r²SCAN+rVV10 predicts that an unsupported w-GaN(0001) film (P6_3mc, 6 cation layers) (2×2 cell, with 4 × (NH2⁻ added on the positive face and H⁺ added on the negative face) per 35 Å² cell) (remark: not checked against measurements) has a mean bond length of N bound to 4 cations (at the polarization's positive face) of 1.95 Å, a mean Bader charge of N bound to 4 cations (at the polarization's positive face) of -1.61 e, a mean bond length of NH2 bound to 1 cation (at the polarization's positive face) of 1.89 Å and a mean Bader charge of NH2 bound to 1 cation (at the polarization's positive face) of -0.48 e. r²SCAN+rVV10 predicts that a free-standing (211) film of 5 cation layers cut from antipolar orthorhombic (Pbca) Hf0.5Zr0.5O2 (indexed on a 10.0 × 5.2 × 5.1 Å cell, Hf and Zr in alternate planes, with 4 × (O replaced by NH) on each face per 90 Å² cell) (remark: not checked against measurements; sensitive to the arrangement of H) has a mean bond length of N bound to 4 cations (at the face with the lower vacuum level) of 2.12 Å, a mean Bader charge of N bound to 4 cations (at the face with the lower vacuum level) of -1.68 e, a mean bond length of NH bound to 3 cations (at the face with the lower vacuum level) of 2.27 Å, a mean Bader charge of NH bound to 3 cations (at the face with the lower vacuum level) of -1.22 e, a mean bond length of NH2 bound to 2 cations (at the face with the lower vacuum level) of 2.32 Å and a mean Bader charge of NH2 bound to 2 cations (at the face with the lower vacuum level) of -0.64 e.